{"formula": "intermetallic Zr₅Ga₆", "sg": "No. 65", "xc": "r²SCAN", "ratio of absorption cross-section to particle volume for a small sphere suspended in water at wavelengths of 400 to 700 nm [μm²/μm³]": 15, "ratio of absorption cross-section to particle volume for a small sphere suspended in water at wavelengths of 700 to 1350 nm [μm²/μm³]": 5.8}
{"formula": "intermetallic AlSn₄", "sg": "No. 13", "xc": "r²SCAN", "ratio of absorption cross-section to particle volume for a small sphere suspended in water at wavelengths of 400 to 700 nm [μm²/μm³]": 6.6, "ratio of absorption cross-section to particle volume for a small sphere suspended in water at wavelengths of 700 to 1350 nm [μm²/μm³]": 1.6}
{"formula": "intermetallic Sr₂Ag₃GaSn₄", "sg": "No. 115", "xc": "r²SCAN", "ratio of absorption cross-section to particle volume for a small sphere suspended in water at wavelengths of 400 to 700 nm [μm²/μm³]": 16, "ratio of absorption cross-section to particle volume for a small sphere suspended in water at wavelengths of 700 to 1350 nm [μm²/μm³]": 5.8}
{"formula": "La2Rh4PtAs3", "sg": "P-4m2", "xc": "r²SCAN", "ratio of absorption cross-section to particle volume for a small sphere suspended in water at wavelengths of 400 to 700 nm [μm²/μm³]": 16, "ratio of absorption cross-section to particle volume for a small sphere suspended in water at wavelengths of 700 to 1350 nm [μm²/μm³]": 5.6}